When 1T'-tungsten ditelluride [P21/m] is calculated with r²SCAN+rVV10, the absorption cross section per unit volume of a small sphere in water from 400 to 700 nm is 6.6 μm²/μm³ and the absorption cross section per unit volume of a small sphere in water from 700 to 1350 nm is 3.3 μm²/μm³.
When Hf2AgIn3 [P4/mmm] is calculated with r2SCAN, the absorption cross section per unit volume of a small sphere in water from 400 to 700 nm is 11 μm²/μm³ and the absorption cross section per unit volume of a small sphere in water from 700 to 1350 nm is 5.1 μm²/μm³.
We ran r2SCAN on orthorhombic Ba-Au-Ga compound Ba2Au5Ga5 [Amm2] and found that its absorption cross section per unit volume of a small sphere in water from 400 to 700 nm is 15 μm²/μm³ and its absorption cross section per unit volume of a small sphere in water from 700 to 1350 nm is 4.3 μm²/μm³.
We ran r2SCAN on ScCoBC [P4/nmm] and found that its absorption cross section per unit volume of a small sphere in water from 400 to 700 nm is 17 μm²/μm³ and its absorption cross section per unit volume of a small sphere in water from 700 to 1350 nm is 6.2 μm²/μm³.